[r2SCAN] (011)-oriented AgCsCO3 surface (space group Ibca, no. 73): surface formation energy = 0.20 J m⁻²
[r2SCAN+rVV10] (11-20)-oriented ordered GeTe0.5Se0.5 surface (space group R3m, no. 160): surface formation energy = 0.46 J m⁻²
[r2SCAN+rVV10] (110)-oriented CuSr2N2 surface (space group I4/mmm, no. 139): surface formation energy = 0.75 J m⁻²
[RPBE] (111)-oriented Ni21Lu2B6 surface (space group Fm-3m, no. 225), no spin: surface formation energy = 1.78 J m⁻²
[r2SCAN] (100)-oriented Al3Ni2La5 surface (space group Cmcm, no. 63), no spin: surface formation energy = 0.97 J m⁻²
[r2SCAN] (11-20)-oriented Al5Fe12Dy2 surface (space group R3m, no. 160): surface formation energy = 1.89 J m⁻²
[PBEsol] (112)-oriented GaNiHf4 surface (space group P4/mcc, no. 124), no spin: surface formation energy = 2.07 J m⁻²
[r2SCAN] (100)-oriented AlAg2Ca6 surface (space group Immm, no. 71): surface formation energy = 0.63 J m⁻²
[r2SCAN] (101)-oriented Al8Fe4Dy surface (space group I4/mmm, no. 139): surface formation energy = 1.86 J m⁻²
[r2SCAN] SrLaAl3O7 (space group Cmm2), (010) surface: surface formation energy = 1.63 J m⁻²
[r2SCAN] Fe8Ga (space group R-3), (21-31) surface: surface formation energy = 2.41 J m⁻²
[r2SCAN+rVV10] (110)-oriented columbite-type zinc metavanadate surface: surface formation energy = 0.96 J m⁻²
[r2SCAN] (110)-oriented In2BeSiN4 surface (space group I-4, no. 82): surface formation energy = 2.42 J m⁻²
[r2SCAN] B2 RhGa (space group Pm-3m), (211) surface: surface formation energy = 1.49 J m⁻²
[r2SCAN] (110)-oriented Fe4YGe2 surface (space group Pnnm, no. 58): surface formation energy = 1.59 J m⁻²
[r2SCAN+rVV10] BaTl2Sb (space group P4/mmm), (001) surface: surface formation energy = 0.36 J m⁻²
[r2SCAN] BaAl2O4 (space group P212121), (010) surface: surface formation energy = 1.23 J m⁻²
[r2SCAN+rVV10] (001)-oriented MgKAs surface (space group P4/nmm, no. 129): surface formation energy = 0.24 J m⁻²
[r2SCAN+rVV10] (114)-oriented tetragonal scheelite bismuth vanadium tetraoxide surface: surface formation energy = 0.70 J m⁻²
[r2SCAN+rVV10] (103)-oriented Tl3Er5 surface (space group I4/mcm, no. 140): surface formation energy = 1.39 J m⁻²
[r2SCAN+rVV10] (101)-oriented TiNiSi-type SnPdLa surface: surface formation energy = 1.01 J m⁻²
[r2SCAN] (011)-oriented NiTaP2 surface (space group Pnma, no. 62), no spin: surface formation energy = 1.59 J m⁻²
[r2SCAN+D4] (0001)-oriented NbTeSe surface (space group R3m, no. 160): surface formation energy = 0.16 J m⁻²
[r2SCAN+rVV10] CeAl2Ge2 (space group P-3m1), (0001) surface: surface formation energy = 1.00 J m⁻²